According to r2SCAN on HSE06 geometries, the Si_Hf–Sr_Hf pair in monoclinic HfO2 (charge -1, spin 1/2, about C1 symmetry, nucleus: O with 3 Hf at 2.05 to 2.12 Å, 2.68 Å from the atom with the most spin) (remark: this charge is never the stable one; in a test radical the isotropic part was over 25% off the all-electron value) has an isotropic ¹⁷O HFCC of -5.94 MHz and a ¹⁷O anisotropic hfi parameter (A∥ − a)/2 of -3.79 MHz. At the HSE level, the point defect Te_O in m-ZrO2 (charge +1, spin 1/2, on the O site with 3 Zr at a mean 2.09 Å, about C1 symmetry, nucleus: O with 3 Zr at 2.07 to 2.22 Å, 3.03 Å from the atom with the most spin) (remark: this charge is never the stable one) shows an isotropic ¹⁷O HFCC of -6.63 MHz, a ¹⁷O anisotropic hfi parameter (A∥ − a)/2 of -2.81 MHz, a ¹⁷O quadrupolar coupling constant CQ of 1.43 MHz, a ηQ of 0.09, a net unpaired spin inside the atomic Voronoi polyhedron of 0.021 electrons and a s contribution to the site's PAW-sphere spin magnetisation of 0.001 electrons. At the HSE level, F on O's site next to Zn on Al's site in alpha-Al2O3 (R-3c) (charge -1, spin 1/2, about C1 symmetry, nucleus: O with 4 Al at 1.85 to 2.02 Å, 3.1 Å from the atom with the most spin) (remark: this charge is never the stable one) shows an isotropic ¹⁷O HFCC of -113 MHz, a ¹⁷O anisotropic hfi parameter (A∥ − a)/2 of -6.56 MHz, a ¹⁷O quadrupolar coupling constant CQ of 2.56 MHz, a ηQ of 0.34, a net unpaired spin inside the atomic Voronoi polyhedron of 0.072 electrons and a s contribution to the site's PAW-sphere spin magnetisation of 0.012 electrons. At the DD-PBE0 on HSE06 geometries level, the Li_Ga–Zn_Ga pair in β-Ga2O3 (C2/m) (charge 0, spin 1/2, on the Ga site with 4 O at a mean 1.84 Å and the Ga site with 4 O at a mean 1.84 Å, about C1 symmetry, nucleus: O with 2 Ga at 1.87 to 1.98 Å and 1 Li at 1.93 Å, with the most spin) shows an isotropic ¹⁷O HFCC of -80.1 MHz, a ¹⁷O anisotropic hfi parameter (A∥ − a)/2 of -105 MHz, a ¹⁷O quadrupolar coupling constant CQ of -8.94 MHz and a net unpaired spin inside the atomic Voronoi polyhedron of 0.663 electrons.